Simulation summary

1. Sn on Ga's site near the interface of amorphous Al2O3 on amorphous InGa3Zn2O8, 1.1 Å into the amorphous InGa3Zn2O8 from interface 1, at a site bonded to 4 O: r²SCAN (remark: one site in one model; shallow levels aren't counted) stable charge across the gap of amorphous InGa3Zn2O8 1 e